Simulation summary

[MACE-MPA-0 (machine-learned potential)] Ba3HfGeO7 (space group I4mm) (remark: without LO-TO splitting): highest optical phonon frequency at Γ = 618 cm⁻¹
[GGA-PBEsol] PbHgSSe (space group P3m1) (remark: without LO-TO splitting): highest optical phonon frequency at Γ = 199 cm⁻¹
[SevenNet-l3i5 (machine-learned potential)] PdCo4Ag (space group F-43m) (remark: without LO-TO splitting): highest optical phonon frequency at Γ = 355 cm⁻¹
[GGA-PBEsol] RuPtAg2Al4 (space group P4mm) (remark: without LO-TO splitting): highest optical phonon frequency at Γ = 415 cm⁻¹
[r²SCAN] Tl2PdF3Cl (space group Amm2) (remark: without LO-TO splitting): highest optical phonon frequency at Γ = 494 cm⁻¹
[r²SCAN] Sr2CuPAs (space group Cmc21) (remark: without LO-TO splitting): highest optical phonon frequency at Γ = 330 cm⁻¹
[MACE-MPA-0+D3(BJ) (machine-learned potential)] C2H6Hg2O6S2 (space group C2/c), P = 1.5 GPa (remark: without LO-TO splitting): highest optical phonon frequency at Γ = 3100 cm⁻¹
[vdW-DF-C09] LiNbRhTl (space group F-43m) (remark: without LO-TO splitting): highest optical phonon frequency at Γ = 400 cm⁻¹